Computed values

crystal & case & method & remark & final-state length of the newly formed N–H bond [Å] \\
\hline
a-Si$_3$N$_4$ surface model with 4.3 NH$_2$ sites and 4.3 NH sites per nm² & etch step (*N)SiF3 + HCl(g) → *NH + SiClF3(g) (HCl breaking the last Si-N back bond; once the site has reacted with 2 HF), at the silicon atom originally bound to fluorine at 1.58, 1.58 and 1.58 Å and to nitrogen at 1.67 Å, with the 1.67 Å bond being cleaved, 1.16 nm² slab model & r²SCAN+rVV10 & its edge-sharing tetrahedra may be unusually reactive; one patch of a glass that a learned potential made; one site of one small amorphous model; the surface is metastable, as it has a lower form & 1.01 \\
AlN(10$\bar{1}$0) with all outermost Al and N atoms singly capped by F and H respectively & etch step *NH + HBr(g) → Br (on 1 Al) + *NH-H (HBr splitting its H-Br bond), computational cell spanning 0.93 nm² in the surface plane & r²SCAN+rVV10 & - & 1.03 \\